Simulation summary

Task: estimate the r²SCAN result for an O atom (bonded to 1 In, 1 Ga and 1 Zn; 3.37 Å from the defect) at interstitial H (charge -1; as H on metal; nearest metals In at 1.8 Å, Ga at 2.7 Å, Zn at 2.8 Å, Ga at 3.1 Å and In at 3.3 Å) in low-density amorphous structure of InGaZnO4 at 4.75 grams per cubic centimetre (remark: not checked against measurements; a learned potential made the glass; usually not the lowest form at this charge; without the cell's charged background, about 0.2 eV higher per unit of positive charge; with the core hole its sign may differ).
Answer: initial-state contribution to the O 1s binding energy shift from the average over O atoms in the defect-free film 0.06 eV and ΔE_B(O 1s, initial state) with respect to the same site in the defect-free cell 0.15 eV